DFT results

[HSE06 (relaxed in HSE06)] O interstitial in amorphous In-Ga-Zn-O (In:Ga:Zn = 2:1:2), at a site where it rests at charge 0 as a peroxide ion, with O bonded to Zn at 2.10 Å, In at 2.20 Å, In at 2.21 Å, and O bonded to In at 2.28 Å, In at 2.41 Å, In at 2.51 Å (remark: a learned potential made the glass; not checked against measurements, and a related check on crystals missed; the RPA puts such levels lower in energy; one site in one model): transition level below conduction band (0/-2) = 0.92 eV
[RPBE on rescaled r²SCAN geometries] PtAl2 (Fm-3m, No. 225), fluorine trapped by the aluminum vacancy, F with 2 Al neighbors, one Pt vacates its site to form the antisite Pt_Al, incl. vacancy formation, μ_F from the HF/H2 couple, μ_Al from pure Al (remark: not checked against measurements): solution energy (without zero-point energy) = 2.55 eV, solution energy (with zero-point energy from r2SCAN) = 2.49 eV
[DFT-HSE06] monoclinic HfO2 (P21/c), interstitial Mo, in its lowest form at each charge (remark: the supercell may bias an open shell's anisotropy; not checked against measurements): lowest principal value of the elastic dipole (positive if it expands the crystal) (charge +1, Fermi level at the valence band top) = 12.1 eV, middle principal value of the elastic dipole (positive if it expands the crystal) (charge +1, Fermi level at the valence band top) = 15.8 eV, highest principal value of the elastic dipole (positive if it expands the crystal) (charge +1, Fermi level at the valence band top) = 25.3 eV
[LAK on r²SCAN geometries] amorphous form of InGaZnO4, H atom (neighbours Zn at 1.67 Å (which has 3 O), Zn at 1.68 Å (3 O); nearest O at 2.61 and 2.72 Å) at interstitial H (charge -1; as H on metal; nearest metals Zn at 1.7 Å, Zn at 1.7 Å, In at 2.6 Å, Ga at 3.3 Å and Zn at 3.3 Å) (remark: such values missed their lab check, which had only other elements; a learned potential made the glass; usually not the lowest form at this charge): quadrupole coupling C_Q of ²H = 0.071 MHz, field-gradient asymmetry η = 0.23